Calculated properties

1. IrRh2NiAl4 (R-3m): r2SCAN average volume per atom 13.0 Å3/atom
2. Na2SiTeO6 (R3), V substituting for Te, 1 in 4: r²SCAN+D3(BJ) net μ_spin per cell 1 μB, largest local spin magnetic moment μ_spin 0.162 μB
3. Ca2PdAl3 (#194): PET-OMAD-S (machine-learned potential) formation energy from the elements -0.58 eV per atom
4. YCuIn5 (#123), neutral missing Y atom, 28-atom cell, from the pure elements: HSE06 (remark: doubtful: it includes the strain energy of another functional's geometry) ΔE_f 2.17 eV